AgBr4Cs2 (I4/mmm) was studied in r²SCAN+rVV10, where its minimum plasma energy over polarizations equals 0.37 eV, its α_sol (flat surface) equals 77 %, its Q_LSP (−ε′/ε″) at 633 nm equals 0.00, its spectral reflectance at 633 nm equals 7 % and its difference in %R between polarizations (λ = 633 nm) equals 10 points.